With PBEsol on r²SCAN geometries, we obtain for vacancy-assisted calcium migration in tungsten [Pm$\bar{3}$n] (replacing tungsten, with a tungsten-site vacancy as its partner) (remark: not checked against measurements) an E$_m$ along [010] of 4.03 eV, an upper bound on the migration barrier for three-dimensional diffusion of 4.60 eV, an energy of the highest solute–vacancy exchange transition state above the lowest-energy solute–vacancy pair of 3.69 eV and a solute–vacancy binding enthalpy at 0 K (positive when the pair is bound) of 2.00 eV.